Computed values

1. acetylacetone (enol) adsorbed on Si0.5Ge0.5(100), with OH on each dimer's Si and H on its Ge, on alternate sides of the row, coverage 0.82 per nm², reacted: 1 of its O on 1 Si, 1 of its C on 1 Ge, inserted into a surface bond, and in the surface 1 Ge-Si bond opened: r²SCAN+rVV10 (remark: not checked against measurements; one random arrangement of the alloy; other products may be lower) reactive chemisorption energy, gas-phase reference (negative = exothermic) -1.02 eV
2. α-alumina [R-3c], point defect Y(Al), neutral, 1e20 defects/cm³, averaged over directions: HSE06 (partly with r²SCAN force constants) + T-matrix and Boltzmann transport (remark: the same calculation in r2SCAN missed its lab check) LTC at 300 K with the defect modelled solely by its mass difference ΔM 30.8 W/m-K, lattice thermal conductivity at 300 K with defect scattering from force-constant changes only 30.0 W/m-K
3. 4H-silicon carbide [P63mc], O(i)–C(i) complex, 4H polytype, charge 0, on the C site with 4 Si at 1.88 to 1.90 Å: r2SCAN (remark: such values missed their lab check) initial-state shift in C 1s core-electron binding energy (ΔCEBE) from its perfect-crystal value, for a single atom 3.3 Å from the defect center 0.10 eV, initial-state shift in C 1s core-electron binding energy (ΔCEBE) from its perfect-crystal value, for a single atom 3.4 Å from the defect center 0.28 eV, initial-state shift in C 1s core-electron binding energy (ΔCEBE) from its perfect-crystal value, for a single atom 3.7 Å from the defect center 0.20 eV, initial-state shift in C 1s core-electron binding energy (ΔCEBE) from its perfect-crystal value, for a single atom 4.9 Å from the defect center -0.47 eV
4. bare copper(111), acetic acid adsorbed, 0.88 nm² cell, gas at 10 Pa: transition-state theory on rev-vdW-DF2//r²SCAN+rVV10 (remark: this method missed its lab check on desorption) log10 of the equilibrium fractional coverage by the intact molecule at 250 °C, ignoring reactions -7.9
5. monoclinic ZrO2 [P21/c], vacancy of Zr, charge -1, spin 1/2, about C1 symmetry, nucleus: Zr with 7 O at 2.06 to 2.28 Å, 5.8 Å from the atom with the most spin: r²SCAN on HSE06 geometries (remark: the state is in doubt; the isotropic part lacks core polarization; in a test radical the isotropic part was over 25% off the all-electron value) ⁹¹Zr anisotropic hyperfine coupling constant b (A∥ = a + 2b) -0.12 MHz
6. reaction HI* + F* → HF* + I* on W(110): harmonic transition-state theory on rev-vdW-DF2 (remark: this method missed its lab check on barriers) 200 °C forward rate constant per site at unit coverages, log10(k/s⁻¹) 11.8, 300 °C forward rate constant per site at unit coverages, log10(k/s⁻¹) 11.9, 400 °C forward rate constant per site at unit coverages, log10(k/s⁻¹) 12.0, 300 °C reverse rate constant per site at unit coverages, log10(k/s⁻¹) 4.9
7. amorphous MoO3 with 4.1 OH/nm² (model of the native oxide on Mo), Hf(NO3)4 adsorbed, 1.46 nm² cell: HSE06-D3(BJ)//r²SCAN+rVV10 (remark: not checked against measurements; one patch of a glass that a learned potential made) molecular E_ads, negative for exothermic adsorption -0.88 eV
8. polar orthorhombic Pca2₁ HfO2 with an O vacancy at the 180° domain wall on (100), with the tetragonal pattern kept and the polar layers in register, charge +2, defect at (0.25, 0.75, 0.25) of the non-polar parent's cell, 3-fold O site, one defect per 51 Å² of wall: r²SCAN+rVV10 (remark: not checked against measurements; the defect changes its form as the wall passes; uncorrected for its images' field, which can attract the wall) absolute energy difference between the two domains 0.007 eV